{"formula": "Ir2Mn5Zn", "sg": "Amm2", "xc": "PBE", "remark": "doubtful", "net magnetization [μB per atom]": 0.73}
{"formula": "Ba2SbVO6", "sg": "I4/mmm", "xc": "PBE+U", "net magnetization [μB per atom]": 0.00}
{"formula": "Fe2OF3", "sg": "Pmn21", "xc": "PBE", "remark": "not the ground state; doubtful", "net magnetization [μB per atom]": 1.50}
{"formula": "La2NiO4", "sg": "I4/mmm", "xc": "PBE", "net magnetization [μB per atom]": 0.16}
{"formula": "ReMnCa3Se7", "sg": "I4mm", "xc": "LDA", "net magnetization [μB per atom]": 0.33}
{"formula": "InNdOS", "sg": "P4/nmm", "case": "cell parameters taken from NdNaOS", "xc": "PBEsol", "net magnetization [μB per atom]": 0.70}
{"formula": "TiCoAs", "sg": "Pnma", "xc": "PBE", "net magnetization [μB per atom]": 0.00}
{"formula": "LiCrOS", "sg": "P3m1", "xc": "HSE06", "remark": "not the ground state", "net magnetization [μB per atom]": 0.75}